First-principles data

An In atom (with a share of the trapped electrons; neighbours O at 2.12, 2.13, 2.14 and 2.18 Å; nearest metal In at 3.08 Å; 1.67 Å from the defect) at an O vacancy (charge 0; the missing O was bonded to 2 In and 1 Ga; nearest metals In at 1.7 Å, In at 1.8 Å, Ga at 2.4 Å, Ga at 3.5 Å and In at 3.7 Å) in non-crystalline InGaZnO4 formed by cooling at 270 kelvin per picosecond was studied in DFT (r2SCAN) (remark: such values missed their lab check, which had only other elements; a learned potential made the glass; includes a lasting rearrangement of the glass), where its QCC C_Q for In-115 equals 133 MHz and its asymmetry parameter of the nuclear quadrupole interaction equals 0.39.